Relaxed structures from a DFT study of Ge on Hf's site near the interface of monoclinic HfO2(001) on amorphous SiO2

They can include metastable forms and reference structures, such as a clean host or a free molecule. Learned potentials proposed many of the starting structures, and made any amorphous part.

A periodic cell (GeHf99O356Si78, charge -2), relaxed in HSE06:
534
Lattice="11.5873 11.5557 0 -11.3424 11.5557 0 0 0 26.6217" pbc="T T T"
O -1 1.848 0.102
O 0.505 4.053 0.064
O 0.996 6.666 0.072
O -3.562 8.867 0.109
O -8.055 11.294 0.073
O 3.432 11.288 0.063
O -0.842 13.382 0.122
O 0.689 15.622 0.08
O 2.999 20.187 0.094
O 2.906 8.554 0.212
O 7.984 8.943 0.154
O 1.297 18.301 0.236
O -5.286 15.505 0.268
O 6.309 15.69 0.321
O -4.519 17.98 0.436
O -1.841 5.306 0.529
O 0.606 9.257 0.512
O -8.595 13.832 0.499
O 2.929 13.835 0.522
O -1.696 16.872 0.489
O 0.709 20.873 0.507
Hf -5.777 11.398 0.646
O -3.896 11.823 0.608
Hf 5.624 11.305 0.725
O 7.528 11.754 0.715
Ge 4.117 6.611 0.831
O -6.039 7.022 0.773
Hf -1.446 9.035 0.961
Hf 3.64 18.325 0.971
Hf -1.354 20.574 0.967
Hf 0.754 2.237 1.226
Hf 0.919 13.777 1.233
Hf -3.75 16.247 1.158
Hf -3.686 4.488 1.268
Hf 9.216 12.33 1.409
Hf -2.269 12.441 1.428
Hf -6.694 14.706 1.376
Hf 4.871 14.731 1.392
Hf 0.163 5.617 1.572
Hf 2.394 10.035 1.568
Hf -9.068 10.101 1.552
Hf 0.231 17.14 1.592
O 3.594 4.918 1.707
Hf 6.91 7.861 1.693
Hf -4.652 7.999 1.666
O 5.772 9.557 1.795
O -10.164 11.867 1.785
O 1.323 11.873 1.785
O 8.429 14.23 1.826
O -3.078 14.309 1.815
O 3.757 16.443 1.769
O -5.639 9.73 1.875
O -0.855 7.362 2
O -0.725 18.914 2.023
O -1.38 10.743 2.396
O 10.109 10.675 2.408
O -5.902 13.001 2.36
O 5.626 13.036 2.396
O 0.898 3.772 2.543
O -3.735 6.184 2.463
O -8.184 8.363 2.571
O 1.044 15.329 2.553
O -0.655 1.745 2.746
O 8.589 8.639 2.718
O -2.859 8.688 2.717
O 3.958 11.013 2.692
O -0.526 13.326 2.744
O -3.504 17.656 2.726
O 3.189 8.524 2.762
O -7.631 10.968 2.791
O -5.116 15.639 2.799
O 6.439 15.59 2.841
O 1.823 17.831 2.81
O 1.576 6.275 2.903
O -1.173 5.117 3.223
O -7.846 14.412 3.228
O 3.67 14.402 3.233
O 1.129 9.74 3.253
O 8.289 12.122 3.32
O -3.228 12.158 3.295
O -0.94 16.698 3.289
O 1.362 21.292 3.275
O 5.84 7.506 3.439
O -5.578 7.596 3.497
Hf 0.325 11.554 3.631
Hf -4.192 13.924 3.626
Hf 2.631 4.669 3.652
Hf -1.973 6.979 3.693
Hf 4.826 9.301 3.699
Hf -6.633 9.362 3.737
Hf -11.13 11.563 3.653
Hf 7.268 13.847 3.691
Hf 2.75 16.166 3.685
Hf -1.84 18.509 3.749
Hf -7.368 12.626 4.021
Hf 4.108 12.594 4.015
Hf -0.603 3.379 4.141
Hf 1.765 7.949 4.146
Hf -2.804 10.329 4.075
Hf 8.668 10.291 4.097
Hf 1.898 19.491 4.13
Hf -5.149 5.703 4.168
Hf -0.475 14.908 4.164
Hf -5.01 17.225 4.23
O 6.665 10.023 4.434
O -4.817 10.058 4.444
O -9.411 12.345 4.419
O 2.068 12.331 4.408
O -2.608 3.054 4.514
O 4.315 5.379 4.515
O -2.483 14.627 4.52
O 4.445 16.955 4.483
O -0.269 7.578 4.581
O -0.088 19.123 4.591
O -5.484 12.905 5.026
O 5.99 12.863 5.048
O 1.305 3.66 5.101
O -3.256 5.94 5.122
O -0.94 10.568 5.051
O 10.55 10.557 5.055
O 1.44 15.195 5.111
O 3.67 8.227 5.227
O -7.817 8.258 5.162
O -3.092 17.495 5.24
O -0.315 1.476 5.34
O -7.088 10.732 5.349
O 4.37 10.71 5.318
O -0.183 13.027 5.344
O 2.065 6.1 5.444
O -2.534 8.403 5.377
O 6.724 15.334 5.392
O -4.728 15.35 5.389
O 2.192 17.636 5.419
O -2.377 19.948 5.382
O 1.357 9.003 5.924
O -3.188 11.313 5.924
O 8.282 11.287 5.932
O -7.749 13.612 5.904
O 3.726 13.599 5.905
O 1.498 20.543 5.927
O -0.967 4.398 5.959
O -0.828 15.922 5.994
O -5.509 6.602 6.055
O 5.963 6.613 6.079
Hf 1.593 1.756 6.268
Hf -2.979 4.065 6.334
Hf -0.623 8.633 6.329
Hf -5.179 10.985 6.274
Hf 6.279 10.955 6.265
Hf 1.728 13.289 6.269
Hf -0.473 20.184 6.341
Hf 3.928 6.369 6.379
Hf -2.846 15.621 6.36
Hf 4.055 17.92 6.369
Hf -8.351 9.671 6.739
Hf 3.117 9.651 6.74
Hf -1.438 11.978 6.702
Hf 10.028 11.98 6.7
Hf -6.024 14.312 6.704
Hf 5.443 14.304 6.71
Hf 0.779 5.076 6.774
Hf -3.764 7.361 6.779
Hf 0.907 16.622 6.789
Hf -3.626 18.903 6.819
O 2.147 11.45 7.049
O -9.324 11.46 7.048
O -4.757 9.137 7.097
O 6.718 9.127 7.107
O -2.364 13.79 7.145
O 9.091 13.795 7.131
O 4.488 16.09 7.14
O 4.378 4.535 7.159
O -0.151 6.869 7.241
O -0.023 18.414 7.247
O -0.459 21.845 7.649
O 1.651 3.366 7.716
O -0.588 10.289 7.651
O -5.131 12.617 7.658
O 6.334 12.602 7.657
O 1.781 14.912 7.718
O -2.894 5.666 7.773
O -7.463 7.969 7.768
O 4.002 7.962 7.806
O -2.756 17.207 7.833
O -6.677 10.533 7.933
O 4.788 10.524 7.921
O 0.104 1.301 7.95
O -2.113 8.202 8.034
O 0.232 12.848 7.953
O -4.314 15.186 8
O 7.148 15.187 7.994
O 2.58 17.48 8.043
O -1.976 19.754 8.044
O 2.452 5.92 8.053
O 2.007 9.301 8.511
O -2.519 11.639 8.521
O 8.958 11.646 8.522
O -7.064 13.986 8.537
O 4.412 13.99 8.543
O 2.136 20.867 8.51
O -0.312 4.714 8.621
O -0.169 16.27 8.641
O -4.799 7.043 8.682
O 6.674 7.04 8.705
Hf -5.792 8.816 8.927
Hf 5.672 8.81 8.933
Hf -10.372 11.124 8.865
Hf 1.094 11.113 8.865
Hf -3.426 13.43 8.896
Hf 8.036 13.432 8.891
Hf 3.329 4.21 8.966
Hf 3.45 15.764 8.963
Hf -1.227 6.519 9.056
Hf -1.101 18.069 9.073
Hf -6.635 12.159 9.278
Hf 4.834 12.152 9.273
Hf 0.163 2.903 9.365
Hf -4.359 5.212 9.422
Hf -2.082 9.839 9.35
Hf 9.385 9.842 9.351
Hf 0.29 14.447 9.368
Hf -4.232 16.762 9.448
Hf 2.62 19.119 9.443
Hf 2.497 7.557 9.451
O -4.069 9.541 9.729
O 7.4 9.543 9.729
O -8.631 11.815 9.672
O 2.837 11.81 9.668
O -1.826 2.446 9.871
O 0.53 7.109 9.927
O -1.7 13.997 9.876
O -6.242 16.449 9.871
O 5.223 16.455 9.858
O 0.662 18.668 9.927
O -0.207 10.133 10.206
O -0.081 21.694 10.203
O 2.021 3.182 10.31
O -4.754 12.402 10.255
O 6.715 12.398 10.251
O 2.15 14.733 10.306
O -2.504 5.386 10.403
O -7.038 7.741 10.391
O 4.43 7.74 10.408
O -2.375 16.948 10.441
O 0.469 0.998 10.547
O -6.322 10.231 10.512
O 5.143 10.23 10.509
O -3.997 14.849 10.538
O 7.461 14.851 10.528
O 2.835 5.601 10.641
O 0.595 12.546 10.551
O 2.96 17.155 10.631
O -1.77 7.916 10.734
O -1.639 19.474 10.735
O 2.112 8.839 11.112
O -2.493 10.957 11.138
O 8.974 10.953 11.14
O -7.02 13.183 11.07
O 4.447 13.174 11.065
O 2.238 20.399 11.107
O -0.211 3.878 11.255
O -0.081 15.418 11.262
O -4.748 6.126 11.519
Hf -9.016 12.767 11.519
Hf 2.453 12.761 11.516
O -4.627 17.674 11.53
Hf -2.246 3.635 11.578
Hf 4.711 5.928 11.623
Hf -4.399 10.458 11.596
Hf 7.069 10.451 11.597
Hf -2.115 15.179 11.591
Hf 4.837 17.485 11.613
Hf 0.116 8.255 11.705
Hf 0.248 19.813 11.704
Hf -0.707 11.532 11.828
Hf 10.759 11.537 11.824
Hf -5.209 13.758 11.791
Hf 6.258 13.754 11.783
Hf -7.61 9.47 11.893
Hf 3.854 9.465 11.893
Hf 1.556 4.592 12.025
Hf 1.687 16.143 12.017
Hf -3.05 7.032 12.373
O -3.932 8.762 12.375
O 7.536 8.752 12.371
O -8.436 11.146 12.352
O 3.026 11.141 12.352
Hf -2.918 18.578 12.369
O -6.33 15.41 12.495
O 5.136 15.409 12.485
O 1.461 6.876 12.574
O 1.593 18.434 12.567
O -0.45 9.84 12.715
O -0.318 21.399 12.711
O 2.541 2.89 12.848
O -1.708 13.198 12.808
O 9.761 13.203 12.8
O 2.668 14.442 12.842
O -4.143 12.228 12.882
O 7.327 12.226 12.876
O -7.457 7.716 13.001
O 4.003 7.717 13.008
O -3.728 14.627 13.047
O 7.738 14.626 13.037
O -2.112 4.94 13.094
O -6.004 10.503 13.086
O 5.46 10.5 13.085
O -1.977 16.483 13.104
O -0.982 7.071 13.179
O -10.654 12.204 13.154
O 0.802 12.201 13.164
O -0.847 18.619 13.166
O 3.289 5.393 13.27
O 3.419 16.947 13.262
Si -7.345 14.659 13.539
Si 4.123 14.658 13.531
Si 2.717 6.882 13.585
O -6.565 13.152 13.605
O 4.903 13.152 13.597
Si -3.099 13.259 13.647
Si 8.37 13.259 13.638
O 0.618 16.336 13.649
Si 2.845 18.436 13.581
O 0.477 4.781 13.655
Si -0.874 5.582 13.935
Si -0.735 17.135 13.927
Si -6.313 11.603 14.229
Si 5.15 11.604 14.225
O 1.598 9.812 14.271
O 1.724 21.361 14.264
O -3.411 6.925 14.357
O -3.257 18.475 14.358
Si -10.649 11.262 14.454
Si 0.809 11.265 14.468
O 4.017 15.065 15.047
O 2.307 7.395 15.067
O -7.545 11.044 15.071
O -0.687 10.993 15.085
O 10.779 10.999 15.061
O 3.918 11.054 15.071
O -7.445 15.071 15.053
O 2.428 18.946 15.063
O -3.158 13.234 15.272
O 8.312 13.236 15.264
O -5.217 11.799 15.389
O 6.251 11.801 15.38
O -1.044 5.39 15.541
Si 1.617 8.786 15.534
O -0.898 16.945 15.529
Si 1.736 20.337 15.53
O -2.5 9.072 15.599
O 8.962 9.087 15.585
O -9.842 11.94 15.71
O 1.621 11.948 15.719
Si -3.268 7.637 15.773
Si -3.116 19.191 15.771
O 0.075 8.619 15.956
Si -1.107 9.739 16.032
O 0.191 20.182 15.953
Si -0.987 21.309 16.014
Si -4.462 12.932 16.237
Si 7.005 12.936 16.226
Si -8.575 11.108 16.292
Si 2.891 11.118 16.296
O 6.767 7.827 16.413
O -4.726 7.863 16.413
O 6.113 14.288 16.441
O -5.359 14.281 16.457
Si -6.751 15.127 16.493
Si 4.718 15.13 16.483
O -9.011 9.58 16.673
O 2.454 9.589 16.677
O 4.756 5.145 16.796
O 4.874 16.707 16.775
O -2.511 6.821 16.981
O -2.322 18.407 16.979
Si -1.249 5.825 17.079
Si -1.079 17.385 17.064
O -1.205 10.27 17.538
O 10.257 10.309 17.511
O -7.842 14.508 17.499
O 3.64 14.512 17.502
O 0.06 6.602 17.622
O 4.546 7.709 17.607
O -7.947 11.862 17.561
O 3.525 11.868 17.564
O 0.259 18.123 17.597
O -6.906 7.695 17.675
O -4.133 12.313 17.693
O 7.326 12.317 17.683
Si -5.394 8.3 17.798
Si 6.061 8.296 17.768
Si 4.136 6.163 17.899
O -5.15 9.883 17.907
O 6.317 9.879 17.861
Si 4.306 17.689 17.935
O 2.547 6.029 18.03
O 2.728 17.537 18.14
O -1.454 4.637 18.206
O -1.301 16.184 18.171
Si -8.285 13.231 18.362
Si 3.199 13.237 18.371
O 1.485 1.689 18.693
Si -4.425 11.074 18.725
Si 7.031 11.064 18.698
O 1.628 13.257 18.708
Si 1.162 6.379 18.768
Si 1.31 17.914 18.795
Si -1.387 10.563 19.1
Si 10.065 10.572 19.076
O -4.821 7.66 19.186
O 6.591 7.665 19.175
O 4.829 5.7 19.276
O 5.089 17.185 19.252
O -2.987 10.68 19.379
O 8.466 10.67 19.355
O -0.593 11.917 19.453
O 10.85 11.922 19.461
Si -0.758 4.363 19.679
O 0.651 5.163 19.702
O 1.33 7.706 19.651
O -7.378 13.274 19.676
O 4.114 13.282 19.681
Si -0.647 15.908 19.66
O 0.752 16.723 19.731
O 1.451 19.257 19.659
Si 0.38 1.454 19.857
O -5.5 11.402 19.881
O 5.951 11.376 19.853
Si 0.515 13.009 19.863
O -0.591 20.931 19.928
O -0.445 2.822 20
Si 6.053 6.41 20.042
O -0.705 9.38 19.978
O -0.321 14.373 19.999
Si -5.339 6.401 20.058
O -4.082 16.922 20.219
O -4.099 5.423 20.325
Si 0.748 8.907 20.538
O -9.644 10.117 20.461
O 1.835 10.117 20.466
Si 0.85 20.468 20.515
Si 4.958 12.34 20.676
Si -6.524 12.354 20.681
O -1.628 16.402 20.841
O -1.679 4.86 20.913
O -10.155 12.546 21.201
O 1.319 12.543 21.209
O -6.031 6.795 21.475
O 5.431 6.82 21.486
O -7.658 11.546 21.545
O 3.82 11.548 21.544
O -5.528 13.316 21.488
O 5.985 13.267 21.489
Si -3.095 16.584 21.457
Si -3.141 5.002 21.558
Si -9.26 11.23 21.591
Si 2.218 11.228 21.598
O 5.365 15.728 22.011
O -6.176 15.773 22.036
O 0.614 8.461 22.087
O -3.644 15.195 22.145
O 0.666 20.042 22.067
O 7.887 15.134 22.155
Si 6.39 14.531 22.387
Si -5.135 14.583 22.387
O -3.135 17.861 22.466
Si 5.032 5.731 22.617
Si 5.152 17.234 22.579
O -3.179 6.188 22.677
O -9.732 10.6 23.023
O 1.763 10.6 23.033
O 3.664 17.336 23.133
O 3.567 5.899 23.213
Si 0.87 20.896 23.426
Si 0.814 9.313 23.455
O -5.281 17.421 23.848
O -5.464 5.849 23.851
O -5.32 14.003 23.893
O 6.211 13.963 23.898
Si -3.87 18.182 23.9
Si -4.066 6.609 23.99
O -0.634 9.8 23.952
O -0.556 21.404 23.956
O -4.34 8.172 24.239
O 7.213 8.161 24.297
O -1.185 12.24 24.325
O 10.241 12.288 24.325
O -0.184 2.997 24.414
O 1.71 4.761 24.426
O 1.929 16.014 24.382
O -3.146 10.39 24.472
O 8.286 10.442 24.503
O -0.172 14.561 24.454
Si 3.234 5.189 24.642
O 1.429 8.418 24.637
O -7.879 12.98 24.553
O 3.67 12.986 24.598
Si 3.383 16.655 24.59
O 1.455 19.965 24.603
O -0.796 5.482 24.753
Si -1.62 10.743 24.796
Si 9.811 10.797 24.81
O -0.399 17.143 24.796
Si -6.579 13.949 24.887
Si 4.975 13.94 24.925
O -7.228 15.415 24.914
O 4.379 15.429 24.956
O -2.948 17.443 24.976
Si 0.326 4.383 25.092
Si 0.523 15.878 25.092
Si -0.381 1.633 25.212
Si -0.259 13.169 25.223
O -3.331 6.01 25.297
Si -4.176 9.422 25.278
Si 7.313 9.427 25.33
O -5.513 10.218 25.663
O 5.949 10.178 25.708
O -10.244 12.606 25.677
O 1.259 12.664 25.67
O 3.533 17.717 25.734
Si -1.571 17.762 25.726
Si -1.794 6.22 25.785
O 3.542 6.189 25.823
O -1.421 7.747 25.991
Si -8.606 12.628 25.968
Si 2.895 12.638 25.985
O -1.209 19.29 25.997
Si 1.46 8.138 26.244
Si 1.497 19.771 26.204
O -6.22 13.279 26.331
O -1.467 10.75 26.403
O 9.987 10.794 26.423
O 5.358 13.34 26.392
